Simulation summary

At the r2SCAN level, Hf2ZnN [R-3m] shows a density of states within about 0.2 eV of the Fermi level of 0.349 states/eV per atom and a mean Fermi velocity of 4.962 10⁵ m/s.